{"formula": "α-cristobalite SiO2(101) with 4.9 single silanols per nm²", "case": "surface O atom (bonded to Si, and to In of the adsorbate; 0.4 Å below the adsorbate-free surface's top heavy atom) beside the adsorbed product of the step In-O-H* + HfCl4 → In-O-HfCl3* + HCl (earlier: InMe3 binds at O-H and loses Me as CH4, then H2O replaces the grafted group's Me with OH, releasing CH4 (twice)), coverage 0.61 per nm²", "xc": "PBEsol ΔSCF on r²SCAN+rVV10 geometries", "remark": "its lab check passed, but had no case like this; the product may have lower forms", "core-level O 1s binding energy (from the vacuum level of the adsorbate-free surface, calibrated to one measured line) [eV]": 536.65, "core-level O 1s binding-energy shift (relative to the substrate's own line) [eV]": -1.29}